Within HSE06, Mg on Si's site next to interstitial H in 4H-SiC (P63mc) (remark: shallow levels aren't counted) is found to have a highest charge state in which the defect is stable of 1 e and a minimum stable charge of -1 e. F_O–C_O in monoclinic HfO2 was studied in HSE06 (remark: C_O–F_O(+7) has rearranged away from the named sites; C_O–F_O(+7) may not be converged; shallow levels aren't counted), where its highest charge state in which the defect is stable equals 7 e. Within HSE06, P_Te–Cl_Te in cadmium telluride (CdTe) (remark: the host may rearrange around Cl_Te–P_Te(+2); shallow levels aren't counted) is found to have a highest charge state in which the defect is stable of 2 e. Pd_Si in Si was studied in HSE06 (remark: shallow levels aren't counted), where its highest charge state in which the defect is stable equals 2 e and its minimum stable charge equals -1 e.